First-principles data

At the a thermal average over PBEsol's bands (fitted to HSE06's) level, 2H-MoSe₂ (P6₃/mmc, hexagonal) shows a hole transport effective mass m*σ from HSE06 bands of 0.919 mₑ.
According to a thermal average over PBEsol's bands (fitted to HSE06's, with spin-orbit coupling), Cd₄S₂SeTe (I-42m, tetragonal) has a hole transport effective mass m*σ from HSE06 bands of 0.697 mₑ.
According to a thermal average over PBEsol's bands (fitted to HSE06's, with spin-orbit coupling), Li4In3AlSi4 (P-43m) (carriers: holes) has a hole transport effective mass m*σ from HSE06 bands of 0.291 mₑ.
According to a thermal average over PBEsol's bands (fitted to HSE06's, with spin-orbit coupling), Be₃Se₄Zn (Pmn2₁, orthorhombic) (carriers: holes) has a hole transport effective mass m*σ from HSE06 bands of 0.617 mₑ.
According to a thermal average over PBEsol's bands (fitted to HSE06's), AgGeTe₃Tm (P3m1, trigonal) (carriers: holes) has a hole transport effective mass m*σ from HSE06 bands of 0.340 mₑ.
At the a thermal average over PBEsol's bands (fitted to HSE06's) level, WMoS4 (Pmma) (carriers: holes) shows a hole transport effective mass m*σ from HSE06 bands of 0.699 mₑ.
According to a thermal average over PBEsol's bands (fitted to HSE06's, with spin-orbit coupling), Cu₂HfTe₄Zn (P-42m, tetragonal) (carriers: holes) has a hole transport effective mass m*σ from HSE06 bands of 0.513 mₑ.
According to a thermal average over PBEsol's bands (fitted to HSE06's, with spin-orbit coupling), Br₂Ru (P-3m1, trigonal) (carriers: holes) has a hole transport effective mass m*σ from HSE06 bands of 1.507 mₑ.
At the a thermal average over PBEsol's bands (fitted to HSE06's) level, S₂SeY₂ (P-3m1, trigonal) (carriers: holes) shows a hole transport effective mass m*σ from HSE06 bands of 0.440 mₑ.
According to a thermal average over PBEsol's bands (fitted to HSE06's, with spin-orbit coupling), O₅PV (P4/n, tetragonal) (carriers: holes) has a hole transport effective mass m*σ from HSE06 bands of 7.639 mₑ.
According to a thermal average over PBEsol's bands (fitted to HSE06's), BN (P6₃/mmc, hexagonal) (carriers: holes) has a hole transport effective mass m*σ from HSE06 bands of 1.179 mₑ.
At the a thermal average over PBEsol's bands (fitted to HSE06's, with spin-orbit coupling) level, CdBe5Se6 (P-4m2) (carriers: holes) shows a hole transport effective mass m*σ from HSE06 bands of 1.000 mₑ.
At the a thermal average over PBEsol's bands (fitted to HSE06's, with spin-orbit coupling) level, Bi2OSe2 (P4/nmm) (carriers: holes) shows a hole transport effective mass m*σ from HSE06 bands of 0.322 mₑ.
According to a thermal average over PBEsol's bands (fitted to HSE06's, with spin-orbit coupling), MoTe₄W (P-6m2, hexagonal) (carriers: holes) has a hole transport effective mass m*σ from HSE06 bands of 0.578 mₑ.
At the a thermal average over PBEsol's bands (fitted to HSE06's) level, MoSe₄W (P-6m2, hexagonal) (carriers: holes) shows a hole transport effective mass m*σ from HSE06 bands of 0.750 mₑ.
According to a thermal average over PBEsol's bands (fitted to HSE06's, with spin-orbit coupling), gamma-AgI (carriers: holes) has a hole transport effective mass m*σ from HSE06 bands of 0.742 mₑ.